Computed values

Task: estimate the rev-vdW-DF2 result for Cu(Me-amd) adsorbed on Al-terminated θ-CuAl2(001) precovered with 2.7 CH3CH(CH2)CH3 per nm² (1.46 nm² cell, Me-amd: N,N'-dimethylacetamidinate) (remark: the surface itself rearranges; the search may have missed a lower arrangement of the layer).
Answer: shortest interfacial Cu–Al bond, adsorbate Cu to surface Al 2.37 Å, minimum Cu-Cu bond length between adsorbate and surface 2.56 Å, shortest interfacial N–Al bond, adsorbate N to surface Al 1.92 Å, maximum C–N bond distance in the adsorbate 1.46 Å, d(C–C) in the adsorbate 1.51 Å and Cu–N bond length in the adsorbate 1.97 Å